Calculated properties

A neutral missing In atom (VIn) in copper indium aluminum oxide (Cu$_{3}$In$_{2}$AlO$_{6}$) (space group C2/m) (36-atom host supercell) was studied in DFT-PBEsol, where its average displacement of first-nearest-neighbor atoms away from the defect site equals 0.162 Å and its largest atomic shift in the host crystal equals 0.261 Å.